{"compound": "Ga2NiO4", "space_group": "#164", "method": "r2SCAN+rVV10", "remark": "without LO-TO splitting", "highest zone-center phonon frequency [cm⁻¹]": 789}
{"compound": "Al2BP3", "space_group": "#156", "method": "WC", "calculated smallest direct gap [eV]": 1.197}